At the r²SCAN+rVV10 level, Ba4Ag4Si2Te9 (Pbam) shows an energy separation ΔE to the next valence band of 0.31 eV.
According to r²SCAN+rVV10 shifted to the HSE06 gap, La3YSe6 (P21/c) has a refractive index n for 589 nm light polarised normal to (001) of 2.73, a real part of the refractive index for E ∥ a at 589 nm of 2.75 and a RI at 589 nm (along b) of 2.84.
At the DFT (r2SCAN) level, Y2NbPd9 (P4/mmm) shows an average imaginary part of the interband relative permittivity (800–2500 nm) of 16.
According to DFT (r2SCAN), Sc2Rh3Sn (P-3m1) has a μ0M of 0.059 T and a P(EF) of 17 %.
According to DFT (r2SCAN), CePdGa3 (Cmcm) has a ρλ figure of merit along the worst transport axis of 27.9 ×10⁻¹⁶ Ω m².
According to DFT (r2SCAN), type-IV clathrate Si (P6/mmm) has an average Bader charge of Si of 0.00 e.
At the DFT (r2SCAN) level, BaSr3Bi4O12 (P1) shows a hole mass 7° off [110] of 0.52 m_0, a hole mass 8° off [1−10] of 1.4 m_0 and an effective mass of holes in the c direction of 6.3 m_0.
At the DFT (r2SCAN) level, Mg2InSn2 (P4/mbm) shows an unscreened free-carrier plasma energy ħω_p of 6.03 eV, a minimum principal-axis bare plasma energy ħω_p,min of 4.50 eV, a position of the lowest plasmon resonance of 12.21 eV, a plasmonic figure of merit −ε′/ε″ at 633 nm of 0.74, a solar absorptance of an opaque sample of 23 % and a daylight transmittance of a 10 nm film of 11 %.
At the r²SCAN+rVV10 level, C21H48N3NaZn (P1) shows a zinc 3d occupation number per atom of 9.9, an occupied Zn 3d band centre relative to the VBM of -5.68 eV, a carbon 2p occupation number per atom of 3.1, an occupied C 2p band centre relative to the VBM of -6.14 eV, a nitrogen 2p occupation number per atom of 3.5 and an occupied N 2p band centre relative to the VBM of -4.87 eV.
At the hybrid DFT (HSE06) level, Mn6O7F5 (P1) shows a maximum absolute local magnetic moment on Mn (atomic-sphere integration) of 3.34 μB and a maximum absolute local magnetic moment on F (atomic-sphere integration) of 0.10 μB.
According to DFT (r2SCAN), BaAu2Al (P63/mmc) has a formation energy per atom of -0.7 eV/atom.
At the DFT (r2SCAN) level, LaRh6Si3Sb (P-6m2) shows a silicon 3p occupation number per atom of 2.6, a band center ε_3p − EF of occupied Si states of -4.13 eV, an antimony 5s occupation number per atom of 1.4, a band center ε_5s − EF of occupied Sb states of -11.12 eV, an antimony 5p occupation number per atom of 3.1 and a band center ε_5p − EF of occupied Sb states of -5.27 eV.
According to DFT (r2SCAN), Y2FePtC (P4/mmm) has an yttrium 4d occupation number per atom of 2.0, a band center ε_4d − EF of occupied Y states of -2.53 eV, an iron 3d occupation number per atom of 6.7, a band center ε_3d − EF of occupied Fe states of -2.21 eV, a platinum 5d occupation number per atom of 9.1 and a band center ε_5d − EF of occupied Pt states of -3.01 eV.
At the DFT (r2SCAN) level, Ba2Pt3CuSb4 (P-4m2) shows an interband contribution to ε2 at 0.5 eV of 45, an interband contribution to ε2 at 0.75 eV of 31, an interband contribution to ε2 at 1 eV of 21, an interband contribution to ε2 at 1.25 eV of 21, an interband contribution to ε2 at 1.5 eV of 15 and an interband contribution to ε2 at 2 eV of 9.8.
At the DFT (r2SCAN) level, HfZr2Pt2 (P4/mbm) shows an absorption cross section per unit volume of a small sphere in water from 400 to 700 nm of 17 μm²/μm³ and an absorption cross section per unit volume of a small sphere in water from 700 to 1350 nm of 4.0 μm²/μm³.
According to DFT (r2SCAN), Sr6Zn5Al (Cmmm) has a C44 of 22.9 GPa, a C55 of 24.9 GPa and a C66 of 13.0 GPa.